DFT results

r2SCAN+U run on Ho2Fe2O7 [No. 227] finished: Fe–O nearest-neighbor distance = 1.94 Å, Ho–O nearest-neighbor distance = 2.16 Å